Crystal; Space group; Case; Functional; Remark; Result
ordered NaInSe₁.₅Te₀.₅; #5; -; GGA-PBEsol; -; "hole mass (harmonic mean over directions) 0.443 m_e; shear modulus (Hill average) 6.28 GPa; Young's modulus (Hill average) 17.21 GPa; Poisson's ratio (Hill average) 0.371; longitudinal speed of sound in a polycrystal 2.695 km/s"
chalcopyrite AgAlS2; I-42d; +1.2% biaxial strain in the (001) plane; PET-OMAD-S (machine-learned potential); -; "lowest optical phonon at the zone centre (negative if imaginary) 35.26 cm⁻¹; mean lattice thermal conductivity at 300 K 1.174 W/(m K); lattice thermal conductivity across the c axis at 300 K 1.196 W/(m K); lattice thermal conductivity along the c axis at 300 K 1.130 W/(m K); mean lattice thermal conductivity at 300 K with a single isotope of each element 1.178 W/(m K)"
barium tin lead germanide (Ba₆Sn₂PbGe₃); #5; -; HSE06 hybrid DFT; -; "density of states within about 0.4 eV of the Fermi level 0.301 states/eV per atom; energy of mixing from Ba2SnGe and Ba2PbGe in the Amm2 structure 0.035 meV/atom"
ordered BaSe₀.₇₅Te₀.₂₅; #139; -0.5% uniaxial strain along [110]; GGA-PBEsol; -; volume 37 Å³/atom
Pb₅CdS₅Se; #156; -1% uniaxial strain along [0001]; DFT-LDA; -; volume 24 Å³/atom
Ta5WCN5; P3m1; -; DFT-LDA; doubtful: it includes the strain energy of another functional's geometry; energy of formation -1.2 eV/atom
AuCuZn4; C2/m; -; DFT-LDA; -; volume 13 Å³/atom
Sc3TiAu4; P4/mmm; -; SOGGA; -; net moment 0.1 μB/atom
KTiF2Cl2; P4/mmm; -; r2SCAN meta-GGA; doubtful: the run may have ended in a false, metastable or unconverged electronic or spin state; density of states within about 0.4 eV of the Fermi level 0.359 states/eV per atom
Ba-Ni-Zn compound BaNi₃Zn₂; #191; -; TM; -; density of states within about 0.2 eV of the Fermi level 0.437 states/eV per atom
LaAlPAs; R3m; on the lattice of TlAlPAs; DFT-LDA; -; theoretical band gap 0.9 eV
Li-Y-Au-Al compound LiYAuAl; #216; -; GGA-PBEsol; -; energy of formation -0.7 eV/atom
Ta-Rh-Co-Cu compound TaRhCoCu; #216; -; r2SCAN meta-GGA; -; volume 13 Å³/atom
ordered Cd₀.₂₅Zn₀.₇₅O; #115; +1% uniaxial strain along [001]; MACE-MPA-0 (machine-learned potential); without LO-TO splitting; top optical phonon 511 cm-1
strontium gold antimonide (SrAuSb); #187; -; SevenNet-l3i5 (machine-learned potential); -; energy of formation -0.9 eV/atom
InGaAlAs3; Imm2; -; r2SCAN meta-GGA; without LO-TO splitting; top optical phonon 365 cm-1
lanthanum titanium tin carbide (LaTi₂SnC); #123; -; WC; doubtful: it includes the strain energy of another functional's geometry; energy of formation -0.3 eV/atom
ordered Hf₀.₇₅Zr₀.₂₅S₁.₂₅Te₀.₇₅; #156; -; HSE06+D3(BJ); -; density of states within about 0.4 eV of the Fermi level 0.141 states/eV per atom
silver actinium lanthanum selenide (Ag₂AcLaSe₄); #10; -; HSE06 hybrid DFT; doubtful; hole mass (harmonic mean over directions) 0.446 m_e
TaRhPt2; P4/mmm; -; DFT-LDA; -; lowest optical phonon at the zone centre (negative if imaginary) 99.24 cm⁻¹
Na₂TlPSe₄; #121; -; r2SCAN meta-GGA; -; "lowest optical phonon at the zone centre (negative if imaginary) 24.38 cm⁻¹; mean electronic relative permittivity 5.255; long-wavelength refractive index (mean over directions) 2.292; birefringence (extraordinary less ordinary index) 0.151"
ordered TiPdCuIn₀.₅Al₀.₅; #115; -; GGA-PBEsol; -; volume 15 Å³/atom
titanium tantalum tungsten nitride (TiTa₂W₃N₆); #156; -; GGA-PBEsol; doubtful; "resistivity from phonons at 300 K (in the basal plane) 151.7 μΩ cm; resistivity from phonons at 300 K (along c) 1291 μΩ cm; electron-phonon coupling constant λ 2.334; electrons' mean free path at 300 K 1.059 nm"
copper yttrium telluride (CuYTe₂); #122; -; SCAN+rVV10; -; hole mass (harmonic mean over directions) 1.874 m_e